First-principles data

1. In2GaAlP4 [P-4m2], (001) biaxial strain, ε = +1%: PBEsol hole effective mass m_h* harmonically averaged over directions 0.205 m₀, E_strained − E_unstrained 1.455 meV atom⁻¹, mean in-plane normal stress in the tension-positive convention 1.042 GPa
2. spinel sodium wolframate, -1.5% [111] uniaxial strain: PBEsol hole effective mass m_h* harmonically averaged over directions 4.403 m₀, E_strained − E_unstrained 0.670 meV atom⁻¹, uniaxial stress (tension positive) -1.073 GPa
3. YLuAl2O6 [P-3m1]: revTPSS hole effective mass m_h* harmonically averaged over directions 1.150 m₀
4. GST-124 (GeSb2Te4), sheet, +0.75% in-plane biaxial strain: PBEsol (remark: doubtful: the gap is so narrow that the bands may be inverted) hole effective mass m_h* harmonically averaged over directions 0.249 m₀
5. Si2GeO6 [C2], +3.6% biaxial strain parallel to (001), zero out-of-plane strain: PBE (remark: doubtful) hole effective mass m_h* harmonically averaged over directions 3.485 m₀
6. CaTaSbO6 [F-43m]: PBEsol (remark: doubtful) hole effective mass m_h* harmonically averaged over directions 1.418 m₀
7. Cs2KSbI6 [Fm-3m]: PBE (remark: doubtful) hole effective mass m_h* harmonically averaged over directions 1.342 m₀
8. Al8As7Sb [Pm], +1.2% uniaxial strain along [010]: r²SCAN hole effective mass m_h* harmonically averaged over directions 0.329 m₀, E_strained − E_unstrained 1.160 meV atom⁻¹, uniaxial stress (tension positive) 1.321 GPa
9. Pb2HfTiO6 [Amm2]: mBJ hole effective mass m_h* harmonically averaged over directions 0.658 m₀
10. KSbS2 [R-3m]: PBE (remark: doubtful) hole effective mass m_h* harmonically averaged over directions 1.438 m₀
11. PbSn3O4 [Cm], at 1 GPa: GLLB-SC (remark: doubtful) hole effective mass m_h* harmonically averaged over directions 1.870 m₀
12. Cs2LiGaCl6 [Fm-3m]: AM05 (remark: doubtful) hole effective mass m_h* harmonically averaged over directions 1.359 m₀
13. wurtzite cadmium(II) telluride, (0001) biaxial strain, ε = +3%: PBE hole effective mass m_h* harmonically averaged over directions 0.129 m₀, E_strained − E_unstrained 11.93 meV atom⁻¹, mean in-plane normal stress in the tension-positive convention 1.811 GPa [lab value: unstrained CdTe (zincblende, F-43m): hole mass 0.63 m_e (300 K)]
14. Y6AlN7 [C2/m]: r²SCAN+rVV10 hole effective mass m_h* harmonically averaged over directions 0.409 m₀
15. SnSiO4 [Cmmm], (010) biaxial strain, ε = +1.5%: PBEsol hole effective mass m_h* harmonically averaged over directions 1.349 m₀
16. CsCu2Br3 [Cmcm], +0.5% uniaxial strain along [010]: GLLB-SC hole effective mass m_h* harmonically averaged over directions 1.621 m₀